Calculated properties

We ran r2SCAN+rVV10 on the reaction [C6H5O]* + MoO2Cl2 → Cl* + [C6H5O]MoO2Cl at a full inhibitor layer of phenol (bound by phenol + OH* → C6H5O* + H2O; 4.1 per nm²) on amorphous SiO₂ surface bearing 4.1 OH groups per nm² (1.45 nm² cell) (remark: one patch of a glass that a learned potential made; the slab has a lower form) and found that its qB(reacting Si, TS) from Bader charge analysis is 3.28 e, its qB(reacting O, TS) from Bader charge analysis is -1.22 e, its qB(reacting Mo, TS) from Bader charge analysis is 2.53 e and its qB(reacting Cl, TS) from Bader charge analysis is -0.71 e.